## cyclo[C(CH2CH3)(O)CHCCHCH] adsorbed on Ir(100)
rev-vdW-DF2 results
smallest bond length between O of the adsorbate and Ir of the surface: 2.11 Å
smallest bond length between C of the adsorbate and Ir of the surface: 2.07 Å
d_max(C-C) within the adsorbate: 1.56 Å
intramolecular C–O bond length of the adsorbed species: 1.50 Å